MACE-MPA-0 (machine-learned potential) predicts that LaTa2Ge2 in I4/mmm (remark: without LO-TO splitting) has a maximum zone-center phonon frequency (no LO-TO splitting) of 207 cm-1.
DFT (PBEsol) gives MgSiO3 in R32 (remark: doubtful) a directionally averaged hole effective mass (harmonic mean) of 2.594 m_e.
rVV10 predicts that Pt2Si2SO5 in Cm has an effective mass of electrons of 1.08 m_e.
DFT (PBEsol) predicts that MgCu2SiSeTe3 in Cm (+0.75% biaxial strain in the (001) plane) has a strain energy of 0.564 meV atom⁻¹ and a half-trace of the in-plane stress tensor (compression negative) of 0.467 GPa.
r2SCAN+SOC gives YTiP2 in R-3m a formation enthalpy of -1.50 eV/atom.
PBEsol+D3(BJ)-ATM gives Mg4TeSe3 in Pm-3m (-1% (111) biaxial strain) a calculated band-gap energy of 1.21 eV.
PET-OMat-S (machine-learned potential) predicts that SrPdCu4 in P-6m2 has a bulk modulus K of 87 GPa.
PET-OMat-S (machine-learned potential) predicts that Sn4GeTe5 in I4 (shear strain of +3.38% between the [100] and [001] directions) has a strain energy of -1.289 meV atom⁻¹ and a shear stress component of 0.078 GPa.